Crystal, Symmetry, Case, Method, Remark, Result
InCl3 on amorphous InGaZnO4 with 6.9 OH/nm², -, associative (non-dissociative) adsorption at 0.86 nm⁻², r²SCAN+rVV10, "partly dissociated, with a bond stretched by over 18%; one small patch, and a learned potential made the glass; the surface is metastable, as it has a lower form; a bond of the surface opens", deformation energy of the surface 2.71 eV; deformation energy of the adsorbate 1.97 eV; interaction energy of the deformed adsorbate and surface -7.65 eV; nonlocal dispersion term of the adsorption energy -0.53 eV; zero-point energy change on adsorption 0.03 eV; highest harmonic wavenumber of the adsorbate 354 cm-1
"dehydrated amorphous SiO2 with strained, exposed Si sites and 1.4 free OH/nm²", -, "Cl atom (in Cl3Hf; bonded to Hf; one of 3 alike) of reacted HfCl4 (split into Cl3Hf (on O) and Cl (on Si)), adsorbed at an areal density of 0.69/nm²", r²SCAN+rVV10, "one small patch, and a learned potential made the glass; the surface is metastable, as it has a lower form; other products may be lower", bond length Cl-Hf 2.31 Å; height above the adsorbate-free surface's top heavy atom 2.4 Å
regular network In-O bond near the interface of a-InGaZn4O7 with an a-Al2O3 overlayer, -, "2.0 Å into the amorphous InGaZn4O7 from interface 2, total charge 0, reaction: among the atoms of In-O + HF, a step that breaks In-O, Zn-F, Zn-O, Zn-O, O-H and Al-O and forms In-F, Zn-O, Zn-O, Zn-F, O-Al, Al-O and O-H", HISS, one path at one site in one model; a more direct path may be much lower; not checked against measurements, energy of the transition state relative to the neutral site alone and HF in the gas 0.56 eV
reaction AlCpCl* → Al(Cp)* + Cl* on Al/Rh-terminated RhAl(110), -, -, harmonic transition-state theory on r²SCAN+rVV10//rev-vdW-DF2, the same calculation in rev-vdW-DF2 missed its lab check on barriers, "log10 of the forward rate constant in s⁻¹ (200 °C) 5.2; log10 of the forward rate constant in s⁻¹ (300 °C) 6.8; log10 of the forward rate constant in s⁻¹ (400 °C) 7.9; log10 of the backward rate constant in s⁻¹ (300 °C, per site at unit coverages) 7.4"
TiCp2Cl2 adsorbed on bare Cu(111), -, associative (non-dissociative) adsorption at 1.14 nm⁻², vdW-DF2, -, shortest bond from adsorbate Cl to surface Cu 2.57 Å
hexagonal ReHfSi, #189, DFT-r2SCAN optimised crystal structure, LAK + Boltzmann transport with a constant mean free path, not checked against measurements, "transverse orbital magnetoresistance Δρ/ρ (averaged over three axes, with field times mean free path at 100 T nm) 1.0 %; transverse orbital magnetoresistance Δρ/ρ (averaged over three axes, with field times mean free path at 1000 T nm) 32 %; longitudinal orbital magnetoresistance Δρ/ρ (averaged over three axes, with field times mean free path at 100 T nm) 0.64 %; longitudinal orbital magnetoresistance Δρ/ρ (averaged over three axes, with field times mean free path at 1000 T nm) 13 %"
the aqueous oxidation of the Si-Si bond of SiH3-SiH3 (a cluster model of silicon) by peracetic acid with HF, -, "3 further explicit waters, etchant at 1 mol/L, its parts already together, one-step oxidation", r²SCAN-D4/SMD//B3LYP-D4, this method missed its lab check, "Gibbs energy barrier at 25 °C (largest rise from the reactants or any minimum reached first) 79.4 kJ/mol; log10 of the Eyring rate per bond in s⁻¹ (25 °C, 1 mol/L of preassociated etchant) -1.1"
"P21/c HfO2 with 6.25% of the cations replaced by Be, charge-balanced by O vacancies at 3.12% site concentration", -, "fully relaxed Hf30Be2O62 supercell, one special quasi-random structure", DFT (LDA), not checked against measurements, mean optical permittivity 4.79
cubic Y2O3, Ia-3, "interstitial N, with the pure elements as reservoirs", r²SCAN with HSE06 band edges, a lower state may be missing; not checked against measurements, formation energy with Fermi level in mid gap 3.80 eV; most stable charge with Fermi level in mid gap 0.00 e
Pca2₁ ZrO2 with 6.25% Ce on the cation sites, -, "ε = 0% (biaxial), (111) film, Zr30Ce2O64 SQS supercell, uniform P reversal along the tetragonal-mediated path", DFT-PBEsol, not checked against measurements, "switching barrier 32.3 meV per formula unit; energy of the reversed state relative to the start, with the dopants left in place 2.4 meV per formula unit; spontaneous polarization (half the charge switched along c) 51.5 μC/cm²"
reaction SiOCH(CH3)2* → CH3CH(CH3)O* + Si* on Si-terminated C54-TiSi2(111), -, -, r²SCAN+rVV10//rev-vdW-DF2, the same calculation in rev-vdW-DF2 missed its lab check, activation barrier from the adsorbed reactant 1.00 eV
bare W(110) slab, -, "H2O adsorbed on a full inhibitor layer of methanesulfonic acid (bound by MeSO3H → CH3SO3* + ½ H2; 6.1 per nm²), simulation cell cross-section 1.48 nm²", transition-state theory on rev-vdW-DF2//r²SCAN+rVV10, r2SCAN+rVV10 missed its lab check on layers' densities and losses; includes a rearrangement of the surface, Arrhenius activation energy of molecular desorption (250 °C) 1.29 eV; log10 of the rate constant of molecular desorption in s⁻¹ (150 °C) 1.2; log10 of the rate constant of molecular desorption in s⁻¹ (250 °C) 4.1; log10 of the rate constant of molecular desorption in s⁻¹ (350 °C) 6.1; log10 of the rate constant of molecular desorption in s⁻¹ (450 °C) 7.5
scission of surface-bound CH2C(C)C(CHC)CHCHCC into surface-bound CCHCCHCHCC and CH2CC on Ru(10-11), -, -, optB88-vdW//rev-vdW-DF2, not checked against measurements, reaction energy (each species adsorbed separately) -0.45 eV
V_O defect in amorphous Ga2O3, -, -, HISS + transition-state theory with r²SCAN prefactors, a learned potential made the glass; not checked against measurements, "standard deviation over samples of the activation energy of the defect's diffusivity (charge +2, 100 to 400 °C) 0.28 eV"
gaseous Ru(C6H6)(chd), -, "10 Pa in 100 Pa of N2, chd: 1,3-cyclohexadiene", unimolecular rate theory on r²SCAN-D4//PBE0-D3(BJ), the same calculation in ωB97M-V missed its lab check on main-group rates; faster routes may be missing, log10 of an upper bound on the total one-step unimolecular decomposition rate in s⁻¹ (100 °C) -24.0; log10 of an upper bound on the total one-step unimolecular decomposition rate in s⁻¹ (200 °C) -15.0; log10 of an upper bound on the total one-step unimolecular decomposition rate in s⁻¹ (300 °C) -9.1; log10 of an upper bound on the total one-step unimolecular decomposition rate in s⁻¹ (400 °C) -5.0; temperature at which an upper bound on the total one-step unimolecular decomposition rate reaches 0.01 s⁻¹ 500 °C
hydroxylated anatase TiO2(001) surface with 4.7 terminal OH per square nanometre, -, "etch step HBr(g) → Br (on 1 Ti) + H (on 1 O) (HBr splitting its H-Br bond, starting over Ti and O), 1.28 nm^2 surface supercell", r²SCAN+rVV10, not checked against measurements; other bonds change too, "energy of the same dissociation (from the separated reactants to its lowest product found, which may be bonded otherwise than in the equation) -0.71 eV"